Computed values

amorphous HfO2 with 6.7 OH per nm², MoCl5 adsorbed, 1.19 nm² cell
functional: transition-state theory on r2SCAN+rVV10
remark: not checked against measurements; includes a rearrangement of the surface; one patch of a glass that a learned potential made
activation energy of non-dissociative desorption at 250 °C (Arrhenius): 2.83 eV
log10 of the prefactor of molecular desorption in s⁻¹ at 250 °C: 18.0
log10 of the rate coefficient for molecular desorption in s⁻¹ at 150 °C: -15.7
log10 of the rate coefficient for molecular desorption in s⁻¹ at 250 °C: -9.3
log10 of the rate coefficient for molecular desorption in s⁻¹ at 350 °C: -4.9
log10 of the rate coefficient for molecular desorption in s⁻¹ at 450 °C: -1.8

TiN(111) with θ(O) = 1 at the next N sites and θ(H) = 1/3 on top of the O, pentakis(dimethylamido)tantalum adsorbed, 0.93 nm² of surface per supercell
functional: transition-state theory on rev-vdW-DF2//r2SCAN+rVV10
remark: not checked against measurements
activation energy of non-dissociative desorption at 250 °C (Arrhenius): 0.83 eV
log10 of the rate coefficient for molecular desorption in s⁻¹ at 150 °C: 9.2
log10 of the rate coefficient for molecular desorption in s⁻¹ at 250 °C: 11.1
log10 of the rate coefficient for molecular desorption in s⁻¹ at 350 °C: 12.4